Simulation summary

compound & space group & theory & frequency of the strongest IR mode [cm-1] & band strength A of the most intense IR absorption [km/mol] & total integrated IR intensity [km/mol] & highest polar LO phonon frequency [cm-1] \\
\hline
Ba2BiInSe5 & Cmc21 & r2SCAN+rVV10 and r2SCAN & 72 & 344 & 2141 & 238 \\
Au$_{3}$TaTe$_{4}$ & P-43m & r2SCAN+rVV10 and r2SCAN & 190 & 76.8 & 122 & 191 \\
double perovskite strontium yttrium niobate & - & DFT-r2SCAN & 501 & 1294 & 12376 & 706 \\
SrCaS$_{2}$ & R-3m & r2SCAN+rVV10 and r2SCAN & 213 & 1049 & 1583 & 329 \\
Ca$_{2}$YSbO$_{6}$ & R-3 & DFT-r2SCAN & 381 & 2532 & 7957 & 730 \\
Hf$_{3}$TiO$_{8}$ & P-1 & DFT-r2SCAN & 424 & 1472 & 14433 & 817 \\
monazite-type cerium phosphate & - & r2SCAN+U and HSE06 & 1016 & 921 & 4842 & 1169 \\
LaBN2 & P-1 & DFT-r2SCAN & 1105 & 1415 & 5877 & 1277 \\
CaTiW(PO$_{4}$)$_{3}$ & Cc & r2SCAN+U and HSE06 & 926 & 2344 & 18627 & 1261 \\
La$_{2}$ZnSe$_{4}$ & Fd-3m & r2SCAN+rVV10 and r2SCAN & 118 & 1036 & 2153 & 215 \\
Zn(NH$_{3}$)CO$_{3}$ & Pna2$_{1}$ & r2SCAN+rVV10 and r2SCAN & 1410 & 956 & 4889 & 3499 \\
FeSnF$_{6}$ & P-1 & r2SCAN+U and HSE06 & 546 & 386 & 1861 & 640 \\
ZnInPS & R3m & DFT-r2SCAN & 206 & 479 & 1352 & 366 \\
CuInMo2O8 & C2/c & DFT-r2SCAN & 732 & 3299 & 14408 & 826 \\
tetragonal CsAuCl$_{3}$ perovskite & - & r2SCAN+rVV10 and r2SCAN & 327 & 89.2 & 313 & 340 \\
FeAl$_{2}$O$_{4}$ (iron aluminate) & I4$_{1}$/amd & r2SCAN+U and HSE06 & 463 & 2120 & 5507 & 823 \\
Mg$_{3}$In$_{2}$S$_{6}$ & R3 & r2SCAN+rVV10 and r2SCAN & 313 & 782 & 3797 & 429 \\
LiMnF4·H2O & Pnma & r2SCAN+U and HSE06 & 3721 & 943 & 3965 & 3752 \\
Ho$_{2}$Ru$_{2}$O$_{7}$ & Fd-3m & PBEsol+U & 581 & 5155 & 11194 & 694 \\
Mg$_{3}$CdO$_{4}$ & Pmmm & DFT-r2SCAN & 259 & 1296 & 4951 & 667 \\
Al2VCl8 & C2/c & r2SCAN+U+rVV10 and HSE06 & 470 & 636 & 2045 & 575 \\
ZrCl$_{3}$ (zirconium trichloride) & C2/m & r2SCAN+rVV10 and r2SCAN & 284 & 296 & 672 & 366 \\
AgRhS$_{2}$ & R-3m & DFT-r2SCAN & 363 & 88.4 & 106 & 381 \\
Ag3BiTe3 & R-3 & r2SCAN+rVV10 and r2SCAN & 87 & 643 & 1963 & 140 \\
HfTaVO$_{6}$ & P4$_{2}$nm & r2SCAN+U and HSE06 & 270 & 2512 & 12922 & 812 \\
MgSc$_{2}$VO$_{6}$ & P1 & r2SCAN+U and HSE06 & 440 & 1242 & 11626 & 811 \\
La3O3S & R-3 & DFT-r2SCAN & 290 & 1816 & 6937 & 494 \\
NaFe(SO4)F·2H2O & P21/m & r2SCAN+U and HSE06 & 3600 & 1684 & 9712 & 3636 \\
ZnBeS2 & I-42d & DFT-r2SCAN & 535 & 851 & 1787 & 595 \\
CuV$_{2}$O$_{6}$ (copper metavanadate) & P-1 & PBEsol+U & 511 & 3399 & 10220 & 1001 \\
double perovskite Ca$_{2}$LuNbO$_{6}$ & - & DFT-r2SCAN & 328 & 1378 & 12118 & 726 \\
Sr$_{2}$ZnS$_{3}$ & Pnma & DFT-r2SCAN & 191 & 522 & 2032 & 331 \\